DFT results

Within DFT (PBEsol), Sc3NiCu2 intermetallic in Cmmm ((001)-plane biaxial strain: -1.5%) is found to have a density of states N(E) averaged over approximately EF ± 0.2 eV of 0.685 states/eV per atom and a direction-averaged in-plane stress σip (positive for tension) of -2.225 GPa. Within DFT (PBEsol), Ti4C2PSe in P-6m2 is found to have a density of states N(E) averaged over approximately EF ± 0.2 eV of 0.399 states/eV per atom, a G_Hill of 133.4 GPa, a Hill-averaged Young's modulus of 324.1 GPa, a C11 of 327.2 GPa, a C12 of 101.5 GPa and a C13 of 122.4 GPa. In2SeS in R3m (lattice fixed to that of Y2SeS) was studied in HSE06 hybrid DFT, where its density of states N(E) averaged over approximately EF ± 0.2 eV equals 0.068 states/eV per atom. FeGaSn intermetallic in F-43m was studied in HSE06 hybrid DFT (remark: not the ground state; doubtful), where its density of states N(E) averaged over approximately EF ± 0.2 eV equals 0.736 states/eV per atom and its mean Fermi speed equals 5.520 10⁵ m/s.